Calculated properties

When Y4Zr3TaAs4 in #12 is calculated with DFT-r2SCAN, the V/N is 21.7 Å^3/atom.
When MgZn3Se2Te2 in #38 is calculated with DFT-PBEsol (remark: doubtful), the ε(0) is 10.4.
When SrAgSCl in #129 (uniaxially strained by +2.4% along [001]) is calculated with DFT-r2SCAN, the mean lateral strain ε_lat is -0.728 %.
We ran DFT-HSE06 on Sr2Nb2Se7 in Cmc21 and found that its calculated Eg (direct) is 0.373 eV.